First-principles data

According to r²SCAN, ScTiO3 [No. 148] has a B_0 of 202 GPa.

At the r²SCAN level, Ti3Ta3N5 [No. 186] shows a B_0 of 305 GPa.